Calculated properties

r2SCAN predicts that a Zn atom (neighbours O at 1.89, 2.06 and 2.07 Å; nearest metal Zn at 2.64 Å; 1.95 Å from the defect) with the most spin in its sphere at an O vacancy (charge +1; the missing O was bonded to 4 Zn; nearest metals Zn at 1.9 Å, Zn at 2.0 Å, Zn at 2.8 Å, Zn at 2.9 Å and Zn at 3.2 Å) in non-crystalline In–Ga–Zn oxide with [In]:[Ga]:[Zn] = 1:3:6 (remark: a learned potential made the glass; this form is never the stable one in HSE06) has a net s spin on the atom (in its PAW sphere) of 0.083 electrons, a net p spin on the atom (in its PAW sphere) of 0.060 electrons and a net d spin on the atom (in its PAW sphere) of 0.002 electrons. r2SCAN predicts that an O atom (neighbours Ga at 1.86 Å (which has 3 O), Zn at 1.98 Å (4 O), Zn at 2.14 Å (4 O), Zn at 2.22 Å (4 O); 2.78 Å from the defect) at an O vacancy (charge +1; the missing O was bonded to 1 Ga and 2 Zn; nearest metals Ga at 1.7 Å, Zn at 1.9 Å, Zn at 2.3 Å, Zn at 3.3 Å and Zn at 3.6 Å) in Ga-Zn-O in the amorphous phase (Ga:Zn at. ratio 1:5) (remark: a learned potential made the glass; the structure isn't a minimum in HSE06; this form is never the stable one in HSE06) has a net s spin on the atom (in its PAW sphere) of 0.004 electrons and a net p spin on the atom (in its PAW sphere) of 0.058 electrons. HSE06 on r2SCAN geometries gives a Zn atom (neighbours O at 1.86, 1.98, 2.03 and 2.08 Å; nearest metal Ga at 2.67 Å; 4.87 Å from the defect) at an O vacancy holding one H (charge 0; as H on metal; the missing O was bonded to 3 Ga; nearest metals Ga at 1.6 Å, Ga at 1.8 Å, Ga at 2.0 Å, Ga at 3.5 Å and Ga at 3.5 Å) in amorphous Ga-Zn oxide (Ga:Zn = 5:1) (remark: a learned potential made the glass; the structure isn't a minimum in HSE06; this form is never the stable one in HSE06) a net s spin on the atom (in its PAW sphere) of 0.003 electrons, a net p spin on the atom (in its PAW sphere) of 0.002 electrons and a net d spin on the atom (in its PAW sphere) of 0.001 electrons. r2SCAN gives an In atom (neighbours O at 2.07, 2.08, 2.15, 2.17 and 2.31 Å; nearest metal Zn at 2.92 Å; 3.84 Å from the defect) at an O vacancy (charge +1; the missing O was bonded to 2 In and 2 Zn; nearest metals In at 1.8 Å, In at 2.3 Å, Zn at 2.5 Å, Zn at 2.9 Å and Zn at 2.9 Å) in In-Zn-O in the amorphous phase (In:Zn at. ratio 1:3) (remark: a learned potential made the glass; it may ionize in a larger cell; this form is never the stable one in HSE06) a net s spin on the atom (in its PAW sphere) of 0.003 electrons, a net p spin on the atom (in its PAW sphere) of 0.000 electrons and a net d spin on the atom (in its PAW sphere) of 0.000 electrons. HSE06 on r2SCAN geometries gives a Ga atom (neighbours O at 1.81, 1.84, 1.86 and 1.87 Å; nearest metal Zn at 2.78 Å; 5.83 Å from the defect) at an O vacancy holding one H (charge 0; as H on metal; the missing O was bonded to 2 Ga and 1 Zn; nearest metals Zn at 1.9 Å, Ga at 2.0 Å, Ga at 2.5 Å, Ga at 2.7 Å and Ga at 3.2 Å) in amorphous Ga-Zn oxide (Ga:Zn = 2:1) (remark: a learned potential made the glass; this form is never the stable one in HSE06) a net s spin on the atom (in its PAW sphere) of 0.003 electrons, a net p spin on the atom (in its PAW sphere) of 0.004 electrons and a net d spin on the atom (in its PAW sphere) of 0.001 electrons. HSE06 on r2SCAN geometries predicts that an In atom (neighbours O at 2.06, 2.10, 2.10, 2.14 and 2.29 Å; nearest metal Ga at 3.06 Å; 5.05 Å from the defect) at an O vacancy (charge +1; the missing O was bonded to 4 In; nearest metals In at 2.2 Å, In at 2.3 Å, In at 2.5 Å, In at 2.7 Å and Ga at 3.3 Å) in amorphous In-Ga-Zn oxide (In:Ga:Zn = 4:1:1) (remark: a learned potential made the glass; it may ionize in a larger cell; this form is never the stable one in HSE06) has a net s spin on the atom (in its PAW sphere) of 0.006 electrons, a net p spin on the atom (in its PAW sphere) of 0.003 electrons and a net d spin on the atom (in its PAW sphere) of 0.000 electrons. r2SCAN predicts that an O atom (neighbours Zn at 1.88 Å (which has 4 O), Zn at 2.01 Å (4 O), In at 2.16 Å (4 O), In at 2.21 Å (5 O); 3.21 Å from the defect) at an O vacancy (charge +1; the missing O was bonded to 1 In, 1 Ga and 1 Zn; nearest metals In at 2.1 Å, Zn at 2.2 Å, Ga at 2.5 Å, Zn at 3.4 Å and Zn at 3.5 Å) in amorphous In-Ga-Zn oxide (In:Ga:Zn = 2:1:2) (remark: a learned potential made the glass; it may ionize in a larger cell; this form is never the stable one in HSE06) has a net s spin on the atom (in its PAW sphere) of 0.008 electrons and a net p spin on the atom (in its PAW sphere) of 0.045 electrons. HSE06 on r2SCAN geometries predicts that an H atom (neighbours Zn at 1.74 Å (which has 5 O); nearest O at 2.42 and 2.48 Å) with the most spin in its sphere at interstitial H (charge 0; as H on metal; nearest metals Zn at 1.7 Å, In at 2.7 Å, In at 2.9 Å, Zn at 2.9 Å and In at 3.5 Å) in non-crystalline In–Ga–Zn oxide with [In]:[Ga]:[Zn] = 5:1:3 (remark: a learned potential made the glass; the structure isn't a minimum in HSE06; this form is never the stable one in HSE06) has a net s spin on the atom (in its PAW sphere) of 0.286 electrons. HSE06 on r2SCAN geometries gives an O atom (neighbours Ga at 1.86 Å (which has 4 O), Ga at 1.93 Å (5 O), In at 2.20 Å (4 O); 3.37 Å from the defect) at an O vacancy (charge +1; the missing O was bonded to 2 In and 1 Ga; nearest metals In at 2.0 Å, In at 2.1 Å, Ga at 2.8 Å, Zn at 3.7 Å and Ga at 3.8 Å) in non-crystalline In–Ga–Zn oxide with [In]:[Ga]:[Zn] = 2:1:1 (remark: a learned potential made the glass; this form is never the stable one in HSE06) a net s spin on the atom (in its PAW sphere) of 0.005 electrons and a net p spin on the atom (in its PAW sphere) of 0.049 electrons. HSE06 on r2SCAN geometries predicts that an In atom (neighbours O at 2.13, 2.17, 2.17, 2.21, 2.21 and 2.24 Å; nearest metal Zn at 3.13 Å; 4.57 Å from the defect) at interstitial H (charge 0; as H on metal; nearest metals Zn at 1.7 Å, In at 2.3 Å, Zn at 2.4 Å, Zn at 2.6 Å and In at 3.2 Å) in amorphous In-Zn oxide (In:Zn = 2:1) (remark: a learned potential made the glass; the structure isn't a minimum in HSE06; this form is never the stable one in HSE06) has a net s spin on the atom (in its PAW sphere) of -0.001 electrons, a net p spin on the atom (in its PAW sphere) of 0.002 electrons and a net d spin on the atom (in its PAW sphere) of 0.003 electrons. HSE06 on r2SCAN geometries predicts that an In atom (neighbours O at 2.07, 2.14, 2.14, 2.21 and 2.31 Å; nearest metal Ga at 2.96 Å; 5.26 Å from the defect) at an O vacancy (charge +1; the missing O was bonded to 1 In, 2 Ga and 1 Zn; nearest metals Ga at 1.8 Å, In at 1.9 Å, Ga at 2.1 Å, Zn at 2.5 Å and Zn at 3.5 Å) in amorphous In-Ga-Zn oxide (In:Ga:Zn = 1:2:1) (remark: a learned potential made the glass; this form is never the stable one in HSE06) has a net s spin on the atom (in its PAW sphere) of 0.004 electrons, a net p spin on the atom (in its PAW sphere) of 0.002 electrons and a net d spin on the atom (in its PAW sphere) of 0.001 electrons. HSE06 on r2SCAN geometries gives an O atom (neighbours Ga at 1.86 Å (which has 5 O), Ga at 1.89 Å (3 O), Ga at 1.99 Å (5 O); 3.02 Å from the defect) at an O vacancy (charge +1; the missing O was bonded to 3 Ga; nearest metals Ga at 1.9 Å, Ga at 2.0 Å, Ga at 2.5 Å, In at 3.2 Å and Ga at 3.3 Å) in In-Ga-O in the amorphous phase (In:Ga at. ratio 1:2) (remark: a learned potential made the glass; it may ionize in a larger cell; this form is never the stable one in HSE06) a net s spin on the atom (in its PAW sphere) of 0.008 electrons and a net p spin on the atom (in its PAW sphere) of 0.052 electrons.